{"formula": "β-silicon carbide", "case": "Fe atom occupying a Si lattice site (Fe_Si), q = +1, 1 unpaired spin, defect density 1e20 cm⁻³, without phonon-carrier scattering", "xc": "r2SCAN + T-matrix and Boltzmann transport", "remark": "this method missed its lab check on dopants that give free carriers; leaves out scattering by the defect's spin or reorientation; may not be converged in the phonon mesh", "lattice thermal conductivity at 300 K with defect scattering from the mass difference only [W/m-K]": 323}